{"compound": "HfTi6N7", "space_group": "I4/mmm", "method": "PBEsol", "DOS within ~0.4 eV of E_F [states/eV per atom]": 0.404}